Calculated properties

At the transition-state theory on r2SCAN+rVV10 level, the reaction O-H* + Ge(OMe)4 → O-Ge(OMe)3* + MeOH (first ligand exchange) on α-cristobalite SiO2(101) slab with 4.9 single Si–OH groups per square nanometer of surface (A_cell = 1.63 nm²) (remark: this method missed its lab check on barriers) shows a log10 of the rate constant of crossing the barrier in s⁻¹ (from the adsorbed state, 100 °C) of 2.4, a log10 of the rate constant of crossing the barrier in s⁻¹ (from the adsorbed state, 200 °C) of 4.4, a log10 of the rate constant of crossing the barrier in s⁻¹ (from the adsorbed state, 300 °C) of 5.7 and a log10 of the rate constant of crossing the barrier in s⁻¹ (from the adsorbed state, 400 °C) of 6.6.
According to r2SCAN+rVV10, the reaction O-H* + AsCl3 → O-AsCl2* + HCl (first ligand exchange) on hydroxylated m-HfO2(-111) with 2.3 terminal and 2.3 bridging OH per nm² (A_cell = 1.31 nm²) (remark: the reference surface relaxed to a lower form; the surface rearranged as it relaxed) has a highest occupied level of the slab (after the step, with any gaseous product gone, relative to vacuum) of -7.37 eV, a lowest unoccupied level of the slab (after the step, with any gaseous product gone, relative to vacuum) of -3.13 eV and a change in the cell's outward dipole (after the step, with any gaseous product gone, from the surface before the step) of -0.45 e Å.
At the optB88-vdW//rev-vdW-DF2 level, the reaction HfNF2* → HfNF* + F* on Hf/N-terminated HfN(100) (remark: this method puts whole depositions too far uphill) shows a reaction energy (each species adsorbed separately) of 0.29 eV.
According to r2SCAN+rVV10, the reaction Si-H* + Al(iBu)3 → Si-Al(iBu)2* + isobutane (ligand exchange on a hydrogen-ended surface) on Si(100)-(2×1), with one H on each dimer atom (1.18 nm² cell) (remark: its k-points omit Γ, so the gap may be too wide) has a highest occupied level of the slab (before the step, relative to vacuum) of -5.25 eV, a lowest unoccupied level of the slab (before the step, relative to vacuum) of -3.56 eV, a highest occupied level of the slab (after the step, with any gaseous product gone, relative to vacuum) of -4.93 eV and a lowest unoccupied level of the slab (after the step, with any gaseous product gone, relative to vacuum) of -3.23 eV.
At the HSE06 level, the (Hf_Zr–N_O) defect complex in baddeleyite (ZrO2) (charge +2, spin 1/2, on the O site with 3 Zr at a mean 2.09 Å, about C1 symmetry, nucleus: O with 1 N at 1.38 Å and 3 Zr at 2.29 to 2.31 Å, 1.38 Å from the atom with the most spin) shows a net p spin on the atom (in its PAW sphere) of 0.092 electrons.
At the rev-vdW-DF2 level, Si2H6 adsorbed on Mo(321) precovered with 6.3 Br per nm² (1.11 nm² cell) (remark: an adsorbed state may be short-lived; it may split as it lands) shows a shortest bond from adsorbate Si to surface Mo of 2.50 Å, a shortest bond from adsorbate H to surface Mo of 1.81 Å, a longest Si-H bond length within the adsorbate of 1.75 Å and a Si-Si bond length within the adsorbate of 2.44 Å.
At the transition-state theory on rev-vdW-DF2//r2SCAN+rVV10 level, the etch step (*O)SiF3 + HF(g) + HF(g) → *OH + HF(g) + SiF4(g) (HF breaking the last Si-O back bond, with a second HF as the proton's relay; once the site has reacted with 2 HF; the site also has a dative bond to *NH2) on amorphous Si2N2O surface bearing 1.7 NH2 groups, 3.4 OH groups and 3.4 NH groups per square nanometer (the Si atom with initial neighbours F 1.64 Å, F 1.64 Å, F 1.67 Å, N 1.75 Å, O 1.77 Å, cleaving its 1.77 Å bond, 1.18 nm² slab cell) (remark: r2SCAN+rVV10 missed its lab check on barriers; a higher saddle may lie on the way; a proton is already shared or passed in the adsorbed state; its edge-sharing tetrahedra may be unusually reactive; one patch of a glass that a learned potential made; one site of one small amorphous model; other bonds change too; the reference surface relaxed to a lower form; the relay never takes the proton; the surface is metastable, as it has a lower form) shows a log10 of the rate constant of crossing the barrier in s⁻¹ (from the adsorbed state, 25 °C) of -16.7, a log10 of the rate constant of crossing the barrier in s⁻¹ (from the adsorbed state, 250 °C) of -3.9 and a log10 of the rate constant of crossing the barrier in s⁻¹ (from the adsorbed state, 600 °C) of 3.0.
At the TASK on r2SCAN geometries level, bulk Ge (Fd-3m) containing Zn_Ge defects at a site fraction of 0.781% (3.4×10²⁰ cm⁻³) (periodically doped with neutral impurities, r2SCAN cell parameters from before doping, excluding SOC, CB edge read at the L point) (remark: not checked against measurements) shows a shift of the valence band edge on doping (aligned at the host's cores) of 0.141 eV, a spectral weight kept by the valence band edge of 89 %, a share of the valence band edge on Zn of 3.1 %, a shift of the conduction band edge on doping (aligned at the host's cores) of 0.044 eV, a spectral weight kept by the conduction band edge of 97 % and a share of the conduction band edge on Zn of 0.2 %.
At the optB88-vdW//rev-vdW-DF2 level, CF3C(O)O* on F-precovered Ir(111), 7.8 F nm⁻² (slab cell with a surface area of 1.03 nm²) (remark: the same calculation in rev-vdW-DF2 missed its lab check on clean surfaces) shows a formation energy (against H2O(g), CH4(g), HF(g) and H2(g)) of 3.34 eV and a change in adsorption energy from the clean surface (positive if weaker) of -0.22 eV.
At the rev-vdW-DF2 level, the reaction Sc(acac)3* → Sc(CH3C(O)CHC(CH2)O)(acac)2* + H* on Al/Sc-terminated Al3Sc(111) precovered with 10.3 Sc per nm² (2.03 nm² cell, acac: acetylacetonate) (remark: the surface itself rearranges) shows a C-H distance in the transition state (breaking bond) of 1.37 Å, a magnitude of the transition state's imaginary frequency (rigid slab) of 778 cm-1 and a zero-point correction to the forward barrier of -0.16 eV.
At the HISS level, the Ti_Hf defect in ordered Hf0.5Zr0.5O2 (space group No. 7) (net magnetization 1 μB (q = -1), 2 μB (q = -2)) shows a mass-weighted displacement ΔQ between the charge states (-1/-2) of 1.48 amu^½ Å and a largest displacement of an atom between the charge states (-1/-2) of 0.15 Å.